At the vdW-DF2 level, a neutral Ni vacancy in Sc2MnNiO6 (P21/c) (40-atom cell, from the pure elements) (remark: not the ground state; doubtful: it includes the strain energy of another functional's geometry) shows a formation energy of 1.45 eV.
At the rev-vdW-DF2 level, a neutral W vacancy defect (VW) in tetragonal NbWO4 (I4_1md) (pure-element reservoirs, 36-atom supercell) (remark: doubtful: it includes the strain energy of another functional's geometry) shows a formation energy of 1.27 eV.